Calculated properties

PBEsol ΔSCF on r2SCAN+rVV10 geometries run on bare Cu(100), surface Cu atom (bonded to 8 Cu, and to Zn of the adsorbate; level with the adsorbate-free surface's top heavy atom; one of 4 alike) beside the adsorbed product of the step ZnEt2 → ZnEt* + Et*, coverage 0.99 per nm² (remark: its lab check passed, but had no case like this; the product may have lower forms) finished: Cu 2p3/2 binding energy (referenced to the Fermi level, calibrated to one measured line) = 932.64 eV, Cu 2p3/2 BE shift from the substrate signal = -0.17 eV